Computed values

formula & space group & method & quadrupole coupling size (Cr) [MHz] & highest NQR line (Cr) [MHz] \\
\hline
Mg$_{30}$ZnCrO$_{32}$ & P4/mmm, #123 & r2SCAN+U & 35.1 & 17.6 \\